First-principles data

formula; symmetry; theory; remark; result
orthorhombic bismuth tungstate; Aea2; HSE06; -; computed min. direct gap 3.14 eV
tetragonal Pd2BaP4; I4/mmm; the RPA on the rivals' mixture (on r2SCAN's orbitals); -; RPA energy relative to competing phases 50 meV/atom
monoclinic Fe2Dy4N7; C2/m; r2SCAN; 4f moments left out; "maximum magnetic moment on an individual atom 2.32 μB; magnetization 0.00 T; magnitude of the spin polarization at the Fermi level 0.00 %; E(lowest non-FM order) − E(FM) -30.3 meV per magnetic atom"
orthorhombic AlCuTeS; I212121; the study of doping limits (r2SCAN, against HSE06's band edges); -; n-type Fermi-level limit below E_C 0.832 eV